DFT results

r2SCAN run on O vacancy decorated with 2 H atoms in the interfacial region of Al2O3 on GaN(0001), GaN(0001)/a-Al2O3, Ga face, interface 1, distance 0.8 Å into a-Al2O3 (remark: one site in one model; a lower structure may be missing; includes a wider rearrangement of the stack; not checked against measurements) finished: binding energy (positive if bound) relative to 2 separate atoms of interstitial H 5.1 Å into the amorphous Al2O3 (Fermi level at mid-gap of GaN) = -1.23 eV